Calculated properties

β1-Cu3Al [Fm-3m], Ir substituting for Al, 1 in 8 by r²SCAN+rVV10 => substitution energy 1.31 eV
Cu₂ZnAl₂ [Pmmn] by PBEsol => volume 14.3 Å³/atom
211 MAX phase Ta₂AlC, Ag incorporated on the Ta sublattice (Ag_Ta), sublattice concentration 1/16 by vdW-DF3-opt1 => density of states within about 0.4 eV of the Fermi level 0.335 states/eV per atom
chalcopyrite zinc silicon phosphide [I4̄2d], Ca incorporated on the Zn sublattice (Ca_Zn), sublattice concentration 1/8 by r2SCAN => lattice constant a 5.459 Å, lattice constant c 10.47 Å, mean distance from the doped site to its 4 nearest neighbours 2.642 Å, change in volume per atom 3.352 %
Cs₂CuAuI₆ [I4/mmm] by PBEsol => calculated smallest direct gap 0.655 eV
CrP₂ (chromium diphosphide) [C2/m], (100) surface, film thickness 7.1 Å by MS1 => work function 4.59 eV
Pb₇S₆Te [R3̄m] by PBEsol => elastic constant C13 44.63 GPa, elastic constant C33 81.48 GPa, elastic constant C44 49.65 GPa, Poisson's ratio (Hill average) 0.266
CaHSBr [P6₃mc], Cl incorporated on the Br sublattice (Cl_Br), sublattice concentration 1/18 by r2SCAN => substitution energy -0.35 eV